{"compound": "Ti5Si", "space_group": "Cmmm", "system": "(100) surface, 7.8 Å film", "method": "HISS", "density of states N(E) averaged over approximately E_F ± 0.2 eV [states/eV per atom]": 0.563}
{"compound": "In2PSb", "space_group": "No. 164", "system": "(10-10) surface, 3.4 Å film", "method": "HSE06", "remark": "doubtful", "density of states N(E) averaged over approximately E_F ± 0.2 eV [states/eV per atom]": 0.249}
{"compound": "ZrW4Mo5", "space_group": "P4/mmm", "method": "OFR2", "density of states N(E) averaged over approximately E_F ± 0.2 eV [states/eV per atom]": 0.553}
{"compound": "AgTi2", "space_group": "No. 139", "system": "(100) surface, 5.8 Å film", "method": "PBEsol", "density of states N(E) averaged over approximately E_F ± 0.2 eV [states/eV per atom]": 1.593}
{"compound": "Ti2NAs", "space_group": "No. 160", "system": "(11-20) surface, 9.4 Å film", "method": "LDA", "density of states N(E) averaged over approximately E_F ± 0.2 eV [states/eV per atom]": 0.486}
{"compound": "Y4RuIr2", "space_group": "R-3m", "system": "(10-11) surface, 8.1 Å film", "method": "HSE06", "density of states N(E) averaged over approximately E_F ± 0.2 eV [states/eV per atom]": 0.490}
{"compound": "Zr2NiCu", "space_group": "P21/m", "system": "(001) surface, 5.9 Å film", "method": "HSE06", "density of states N(E) averaged over approximately E_F ± 0.2 eV [states/eV per atom]": 0.715}
{"compound": "TiZn3", "space_group": "P63/mmc", "method": "PBEsol", "density of states N(E) averaged over approximately E_F ± 0.2 eV [states/eV per atom]": 0.496}
{"compound": "Ni8Nb", "system": "film with its surfaces parallel to the (100) planes, about 11 Å thick ({110} on the underlying cubic axes)", "method": "PBEsol", "density of states N(E) averaged over approximately E_F ± 0.2 eV [states/eV per atom]": 1.435, "spin polarization P close to the Fermi level [%]": -49.01, "largest local magnetic moment (spin contribution) [Bohr magnetons]": 0.612}
{"compound": "AlAg2", "space_group": "No. 129", "system": "(100) surface, 4.3 Å film", "method": "WC", "remark": "doubtful", "density of states N(E) averaged over approximately E_F ± 0.2 eV [states/eV per atom]": 0.384}
{"compound": "Ni3Rh2", "space_group": "No. 71", "system": "(001) surface, 6.4 Å film", "method": "SOGGA", "density of states N(E) averaged over approximately E_F ± 0.2 eV [states/eV per atom]": 1.996, "spin polarization P close to the Fermi level [%]": -39.76, "largest local magnetic moment (spin contribution) [Bohr magnetons]": 0.764}
{"compound": "RhFe2Zr3", "space_group": "No. 123", "system": "(110) surface, 9.0 Å film", "method": "PBEsol", "density of states N(E) averaged over approximately E_F ± 0.2 eV [states/eV per atom]": 0.765, "largest local magnetic moment (spin contribution) [Bohr magnetons]": 0.000}